First-principles data

| formula | space group | system | functional | remark | result | lab value |
|---|---|---|---|---|---|---|
| BaLa2MnS5 | I4/mcm | spins alternating (101) planes | DFT-r2SCAN | - | magnetization M 0.00 μB per atom | - |
| CdNb2O6 | C2/m | - | DFT-HSE06 | - | calculated E_g 4.83 eV | - |
| strontium tin fluoride (Sr3SnF2) | Cmcm | under 1 GPa | PET-OMat-S (machine-learned potential) | - | atomic volume 27.4 A^3/atom | - |
| Ru-Ni-Cu-Al compound RuNiCu9Al | P3m1 | - | DFT-HSE06 | - | density of states within about 0.4 eV of the Fermi energy 0.353 states/eV per atom | - |
| SiGe | P4322 | - | r2SCAN0 | - | calculated E_g 1.67 eV | Si0.5Ge0.5 (alloy, amorphous): optical gap 1.45 eV (film, hydrogenated a-Si,Ge:H, about 50 at.% Ge, glow discharge, Tauc plot) |
| manganese germanide (Mn3Ge) | Pm-3m | +1.5% axial strain in the [001] direction | PET-OMat-S (machine-learned potential) | - | strain energy 0.843 meV/atom; uniaxial stress (tension positive) 1.479 GPa | - |
| In4AsSb3 | Pc | - | DFT-PBEsol | - | atomic volume 33.0 A^3/atom | - |
| Zn4SeSTe2 | Aem2 | - | PBEsol+D3 | doubtful: it includes the strain energy of another functional's geometry | relative energy vs. I-4 ordering 1.253 meV/atom | - |
| tungsten molybdenum chromium carbide (W2Mo2CrC5) | Pm | Amm2 atomic arrangement with 0% mixed pairs | DFT-r2SCAN | - | a 2.883 Å; b-axis lattice constant 2.800 Å; unit cell dimension c 12.50 Å; calculated density 11.13 g/cm3; average nearest-neighbor distance 2.158 Å | - |
| cesium potassium palladium selenide (CsKPdSe2) | Imm2 | - | DFT-PBEsol | - | transverse acoustic velocity v_T in polycrystalline form 1.542 km/s; Debye characteristic temperature from elastic data 167.0 K | - |
| SbOCl (antimony(III) oxychloride) | P4/nmm | - | rev-vdW-DF2 | - | strong-absorption edge at α = 10 × 10⁴ cm⁻¹ 3.304 eV; R(589 nm) 24.11 %; 589 nm refractive index 2.930; optical constant k at λ = 589 nm 0.000; 193 nm refractive index 1.509; optical constant k at λ = 193 nm 2.218 | - |
| KAgGe2H6 | Pm | - | r2SCAN+rVV10 | - | E_f 0.08 eV/atom | - |
| rubidium magnesium lithium telluride (RbMgLiTe2) | I-4m2 | - | AM05 | - | calculated min. direct gap 2.413 eV | - |
| cadmium gadolinium oxide (CdGd3O) | R-3m | -3% axial strain along [0001] at fixed cross-section | HISS | - | magnetization M 0.00 μB per atom | - |
| potassium lithium manganese hydride (K2LiMnH6) | P-3m1 | - | MS-B86bl | - | magnetization M 0.20 μB per atom | - |
| WMoIrRh | Pmmm | - | rev-vdW-DF2 | - | bulk elastic modulus 320 GPa | - |